Q: What does DFT (r2SCAN) give for an In atom (bonded to 4 O; to 5 O without the defect; 2.54 Å from the defect) at an O vacancy holding one H (charge +1; as H on metal; the missing O was bonded to 4 In; nearest metals In at 2.2 Å, In at 2.3 Å, In at 2.5 Å, In at 2.5 Å and Ga at 3.5 Å) in amorphous InGaZnO4 of low density (5.53 g/cm³) (remark: not checked against measurements; a learned potential made the glass; without the cell's charged background, about 0.2 eV higher per unit of positive charge; with the core hole its sign may differ)?
A: The ΔE<sub>B</sub>(In 1s, initial state) with respect to the pristine-film In average is 0.44 eV and the initial-state indium 1s core-electron binding energy minus that of the same atom without the defect is 0.51 eV.